[ωB97X-V] exit-channel complex of the gas-phase WOF4 + AlCl3 → WOClF3 + AlCl2F ligand exchange, spin-zero state: F-Al distance (additional bond between the two reactants) = 1.83 Å, F-Al Mayer bond order (additional bond between the two reactants) = 0.60, total Hirshfeld charge on the first reactant's atoms = -0.03 e
[ωB97X-V] exit-channel complex of the gas-phase MoOF4 + AlI3 → MoOF3I + AlFI2 ligand exchange, spin-zero state: F-Al distance (additional bond between the two reactants) = 1.81 Å, F-Al Mayer bond order (additional bond between the two reactants) = 0.59, total Hirshfeld charge on the first reactant's atoms = -0.07 e
[ωB97X-V] exit-channel complex of the gas-phase WOF4 + AlH(CH3)2 → WH(O)F3 + Al(CH3)2F ligand exchange, spin-zero state: F-Al distance (additional bond between the two reactants) = 1.91 Å, F-Al Mayer bond order (additional bond between the two reactants) = 0.44, total Hirshfeld charge on the first reactant's atoms = -0.10 e
[ωB97X-V] exit-channel complex of the gas-phase MoF5 + AlCl3 → MoClF4 + AlCl2F ligand exchange, spin multiplicity 2: F-Al distance (additional bond between the two reactants) = 1.80 Å, F-Al Mayer bond order (additional bond between the two reactants) = 0.62, total Hirshfeld charge on the first reactant's atoms = 0.02 e, net spin population on the first reactant's atoms = 0.89